{"compound": "hexagonal intermetallic AcSn3", "space_group": "P63/mmc, no. 194", "system": "(10-11)-oriented surface", "method": "DFT (r2SCAN)", "electron work function [eV]": 3.87}
{"compound": "orthorhombic copper mercury iodide CuHgI3", "space_group": "C2221, no. 20", "method": "HSE06 with spin-orbit coupling", "difference between the direct and fundamental band gaps (HSE06+SOC) [eV]": 0.00, "HSE06 band gap reduction due to spin-orbit coupling [eV]": 0.25}
{"compound": "hexagonal AgBa2AsS", "space_group": "P63/mmc, no. 194", "method": "r²SCAN+rVV10", "modulus of elasticity in shear [GPa]": 31, "Young's modulus [GPa]": 77}
{"compound": "monoclinic yttrium zirconium oxide Y2Zr4O11", "space_group": "Cm, no. 8", "method": "DFT (r2SCAN)", "K0 [GPa]": 208}
{"compound": "YCo2Si3", "space_group": "P-3m1", "method": "DFT (r2SCAN)", "K0 [GPa]": 142}
{"compound": "Cs2CrO4", "space_group": "Pnma", "system": "(001) surface, no spin", "method": "r²SCAN+U", "ionization potential (IP) [eV]": 5.36}
{"compound": "orthorhombic lanthanum actinium sulfide La2AcS4", "space_group": "Cmcm, no. 63", "method": "DFT-PBEsol", "total magnetic moment per atom [μB/atom]": 0.00}
{"compound": "orthorhombic palladium telluride Pd3Te2", "space_group": "Cmcm, no. 63", "method": "DFT (r2SCAN)", "V/N [A^3/atom]": 19.8}
{"compound": "triclinic PdAg24S7Br8", "space_group": "P-1, no. 2", "method": "r²SCANh", "V/N [A^3/atom]": 22.7}
{"compound": "cubic TaSnBaTlO6", "space_group": "F-43m, no. 216", "system": "(210)-oriented surface", "method": "DFT (r2SCAN)", "surface energy per unit area [J/m²]": 1.14}
{"compound": "tetragonal NbScSi2O8", "space_group": "I-4m2, no. 119", "method": "DFT (r2SCAN)", "modulus of elasticity in shear [GPa]": 112, "Young's modulus [GPa]": 288}
{"compound": "orthorhombic Zn3O3H4", "space_group": "Imm2, no. 44", "method": "DFT (r2SCAN)", "V/N [A^3/atom]": 10.5}
{"compound": "Ac3Cu4Si4", "space_group": "P-4m2", "method": "DFT (r2SCAN)", "K0 [GPa]": 88}
{"compound": "CuAgAl", "space_group": "P2/m", "system": "(001) surface", "method": "DFT (r2SCAN)", "electron work function [eV]": 4.54}
{"compound": "monoclinic manganese tantalum selenide Mn2TaSe6", "space_group": "C2/m, no. 12", "system": "(20-1)-oriented surface", "method": "r²SCAN+rVV10", "electron work function [eV]": 5.18}
{"compound": "monoclinic cadmium aluminum telluride Cd2Al6Te11", "space_group": "P21, no. 4", "method": "r²SCAN+rVV10", "K0 [GPa]": 30}